DFT results

* Al₉Zr₁₀C₁₆ (P6₃/mmc): DFT-PBEsol shear modulus 162 GPa, elastic modulus 385 GPa